Compound; Space group; Functional; Result; experiment
monoclinic K3UI2Cl6; C2/m; r²SCAN+U; volume magnetization μ_0M 0.026 T; -
rock-salt AgCl; Fm-3m; r²SCAN shifted to the HSE06 gap; "refractive index n (λ → ∞) 2.07; ε_∞ 4.28; 589 nm refractive index 2.13; absorption threshold for vertical transitions at α = 1 μm⁻¹ 4.53 eV; calculated E_onset − E_g 2.12 eV; absorption threshold for vertical transitions at α = 10 μm⁻¹ 4.55 eV"; refractive index 1.9803 (at 10000 nm, 297.05 K), electronic permittivity 4 (NaCl type, infrared reflectivity oscillator fit)
orthorhombic RhAsSe; Pca21; r2SCAN; "electron occupation of the 4d subshell per rhodium atom 8.2; DOS-weighted average of E − E_VBM over occupied Rh 4d states -2.45 eV; electron occupation of the 4s subshell per arsenic atom 1.7; DOS-weighted average of E − E_VBM over occupied As 4s states -10.72 eV; electron occupation of the 4p subshell per arsenic atom 3.2; DOS-weighted average of E − E_VBM over occupied As 4p states -3.33 eV"; -
RuGa3; P42/mnm; r2SCAN; calculated E_g (direct) 0.92 eV; -
orthorhombic SrMg4Ga; Cmcm; r2SCAN; "unscreened Drude plasma frequency ħω_p 4.00 eV; minimum unscreened ħω_p over polarizations 3.41 eV; lowest volume plasmon energy E_p 10.90 eV; localised surface plasmon Q factor (−ε_1/ε_2) for 633 nm light 0.29; solar absorptivity of the opaque material 32 %; visible transmittance T_vis at a film thickness of 10 nm 19 %"; -
KIrP; P4/nmm; r²SCAN+rVV10; interstitial electron count per f.u. 0.05; -
monoclinic Nb8C2N; C2/m; r2SCAN; "unscreened Drude plasma frequency ħω_p 3.50 eV; minimum unscreened ħω_p over polarizations 3.37 eV; lowest volume plasmon energy E_p 21.02 eV; solar absorptivity of the opaque material 41 %; visible transmittance T_vis at a film thickness of 10 nm 18 %; spectral width of the hyperbolic regime 0.00 eV"; -
monoclinic TiSnS4; P2/m; r²SCAN+rVV10; "K/μ 1.64; compressional wave velocity 4.19 km/s; transverse speed of sound 2.43 km/s; average sound velocity 2.70 km/s; Debye temperature 289 K; minimum lattice thermal conductivity 0.65 W/(m·K)"; -
tetragonal Ta4Ni5Sn5; I-4; r2SCAN; "calculated E_g (direct) 0.97 eV; bandgap calculated with spin–orbit coupling (SOC) 0.62 eV"; -
hexagonal TcIr; P-6m2; r2SCAN; "partial DOS of Tc 4d states at E_F per eV and Tc atom 0.79; partial DOS of Ir 5d states at E_F per eV and Ir atom 0.51"; -
monoclinic Tl3SBr; C2/m; r²SCAN+rVV10 shifted to the HSE06 gap; "real part of the refractive index at 589 nm with the electric field 40° off the a axis 3.31; refractive index at 589 nm at 26° to the c axis 3.45; refractive index at 589 nm for light polarized along b 3.91"; -
orthorhombic CoFeF5; Immm; HSE06; "maximum absolute local magnetic moment on Fe (atomic-sphere integration) 4.06 μ_B; maximum absolute local magnetic moment on Co (atomic-sphere integration) 2.59 μ_B"; -